Calculated properties

At the rev-vdW-DF2//r2SCAN+rVV10 level, the reaction O-H* + HfCp2Cl2 → O-Hf(C5H5)2Cl* + HCl (HfCp2Cl2 = dichlorobis(cyclopentadienyl)hafnium) at a full inhibitor layer of acetic acid (bound by AcOH + OH* → C2H3O2* + H2O; 3.4 per nm²), less one molecule per cell, on amorphous SiO2 with 4.1 OH per nm² (1.45 nm² cell) (remark: not checked against measurements; an unconfirmed saddle; one patch of a glass that a learned potential made; the slab has a lower form) shows a transition-state energy (relative to the separated reactants) of 0.18 eV, an activation barrier (from the adsorbed state) of 1.06 eV and a shift of the transition-state energy by the inhibitor (inhibited less uninhibited surface, each at its best site) of 0.47 eV.